DFT results

According to r2SCAN, BaLu$_2$O$_4$ in Fd$\bar{3}$m (at 600 K) has a cubic forces at classical thermal displacements percent of harmonic of 22, a four phonon percent of heat carrying phonons scattering of 6 and a tunnelling percent of conductivity of 14.
According to r2SCAN+U, NiIn$_2$GeO$_6$ in R3 (at 600 K) has a lattice thermal conductivity within one 100 nm grain (a) of 3.6 W/(m K), a lattice thermal conductivity within one 100 nm grain (b) of 3.6 W/(m K) and a lattice thermal conductivity within one 100 nm grain (c) of 3.2 W/(m K).